Simulation summary

Compound & Symmetry & Case & Functional & Remark & Result \\
\hline
Ag2 Sb1 Sn1 Te4 & #10 & Bi dopant on a Sb site, substitution level 1/4 & r2SCAN & - & electronic DOS in a window of about ±0.4 eV centered on the Fermi energy 0.274 states/eV per atom \\
P1 Pd1 Sr1 & #198 & (001) surface, 9.5 Å thick film & r2SCAN & - & surface energy 1.0 J/m² \\
S1 Se3 Sn1 Ti1 & #8 & - & SG4 & - & calculated E$_{gap}$ 0.0 eV \\
MgYNiCu & F-43m & (110) surface, 9.2 Å film & HISS+SOC & doubtful: it includes the strain energy of another functional's geometry & surface energy 1.0 J/m² \\
tetragonal PbTiO3 & P4mm & P substituting for Pb, 1 in 8 & r2SCAN+rVV10 & - & total magnetization of the cell 1 μ_B; highest spin moment of any atom 0.147 μ_B \\
Co1 Fe1 Mn14 & #123 & neutral Mn monovacancy (site 4 of 5), 32-site supercell, all Δμ = 0 relative to the elemental phases & r2SCAN & doubtful: the cell may not be fully relaxed & ΔE$_f$ 0.6 eV \\
Li1 Rb2 S4 V1 & #70 & (010) surface, 6.5 Å thick film & LDA & - & ionization potential (IP) 4.9 eV \\
Mg1 Zn2 & #15 & (001) surface, 12.1 Å thick film & PBEsol & - & surface energy 0.6 J/m² \\